DFT results

r2SCAN run on LaAgAl (Imm2) finished: elastic shear modulus = 27.1 GPa, elastic modulus = 71.0 GPa, lateral contraction ratio ν = 0.31, calculated density = 6.26 g/cm^3, bulk modulus B = 62.2 GPa, universal anisotropy = 0.52
r2SCAN run on Hf8C3N4 (C2/m) finished: reflectivity for light of wavelength 450 nm = 40 %, reflectivity for light of wavelength 550 nm = 50 %, reflectivity for light of wavelength 633 nm = 55 %, reflectivity for light of wavelength 650 nm = 55 %
r2SCAN+rVV10 run on KTaH2Cl8 (P-1) finished: density of states effective mass of holes = 18 m₀, NV (300 K) = 2e+21 per cm³, ΔE(VB1–VB2) = 0.00 eV
r2SCAN run on Y6AsP3S2 (C2/m) finished: elastic stiffness constant C46 = -9.0 GPa